Calculated properties

We ran PBEsol on r²SCAN geometries on H on O's site (2.6 Å into the amorphous HfO2 from the electrode's outer plane; nearest its centre are H at 0.0 Å, O at 1.0 Å and O at 1.9 Å) in a stack of amorphous HfO2 between TiN(001) electrodes with 5.2 more O per nm² (remark: atoms' shifts narrowly missed their lab check; one small model of the interface; the stack has a lower, rebuilt form; atoms move off their sites) and found that its initial-state O 1s binding energy shift due to the defect, for a single atom 1.0 Å from the defect centre is 0.94 eV, its initial-state O 1s binding energy shift due to the defect, for a single atom 1.9 Å from the defect centre is 0.27 eV, its initial-state O 1s binding energy shift due to the defect, for a single atom 2.6 Å from the defect centre is 0.12 eV, its initial-state Hf 4f core-electron binding energy shift (ΔCEBE) induced by the defect on one atom lying 2.7 Å from its centre, the lower in value of 2 classes at that radius is 0.09 eV, its defect-induced initial-state Hf 4f binding-energy shift for one atom 2.7 Å from the defect center (higher-valued of 2 site types at that distance) is 0.23 eV and its initial-state Ti 2p binding energy shift due to the defect, for a single atom 2.7 Å from the defect centre is 0.07 eV.
We ran PBEsol on HSE06 geometries on an O vacancy with added 2 H (charge +2; 0.9 Å into the monoclinic HfO2 from the interface; nearest its centre are H at 1.0 Å, O at 1.8 Å and Hf at 1.9 Å) in a stack of m-HfO2(001)/a-SiO2 heterostructure (remark: atoms' shifts narrowly missed their lab check; one small model of the interface) and found that its initial-state O 1s binding energy shift due to the defect, for a single atom 4.6 Å from the defect centre is 0.48 eV.
When a C dangling bond (backed by three Si, a C adatom on the hollow site) (charge +1; 0.3 Å into the amorphous SiO2 from the interface at the Si face (0001) of 4H-SiC; nearest its centre are C at 0.0 Å, Si at 2.0 Å and Si at 2.0 Å) in a stack of model 3 of a 4H-SiC slab with SiO2-covered polar surfaces is calculated with PBEsol on HSE06 geometries (remark: atoms' shifts narrowly missed their lab check; one small model of the interface), the initial-state O 1s binding energy shift due to the defect, for a single atom 3.4 Å from the defect centre is 0.25 eV, the initial-state Si 2p binding energy shift due to the defect, for a single atom 3.6 Å from the defect centre is 0.48 eV, the mean initial-state Si 2p core-electron binding energy shift (ΔCEBE) induced by the defect on 2 atoms lying 3.7 Å from its centre is 0.48 eV, the initial-state O 1s binding energy shift due to the defect, for a single atom 3.7 Å from the defect centre is 0.27 eV and the mean initial-state C 1s core-electron binding energy shift (ΔCEBE) induced by the defect on 2 atoms lying 3.8 Å from its centre is 0.53 eV.
When a Si dangling bond (backed by three Si, a centre of the Pb family) (charge -1; 0.7 Å into the Si from the interface; nearest its centre are Si at 0.0 Å, Si at 2.3 Å and Si at 2.3 Å) in a stack of SiO2 on Si(001) under 1.5% biaxial compression is calculated with PBEsol on HSE06 geometries (remark: atoms' shifts narrowly missed their lab check; one small model of the interface), the initial-state O 1s binding energy shift due to the defect, for a single atom 3.5 Å from the defect centre is -0.54 eV, the initial-state Si 2p binding energy shift due to the defect, for a single atom 3.6 Å from the defect centre is -0.36 eV, the mean initial-state Si 2p core-electron binding energy shift (ΔCEBE) induced by the defect on 2 atoms lying 3.7 Å from its centre is -0.36 eV, the mean initial-state O 1s core-electron binding energy shift (ΔCEBE) induced by the defect on 2 atoms lying 3.8 Å from its centre is -0.35 eV, the initial-state Si 2p binding energy shift due to the defect, for a single atom 4.0 Å from the defect centre is -0.35 eV and the initial-state contribution to the defect-induced Si 2p binding-energy shift ΔE_B, averaged over 2 atoms 4.1 Å from the defect center (algebraically lower of 2 distinct shifts at that distance) is -0.39 eV.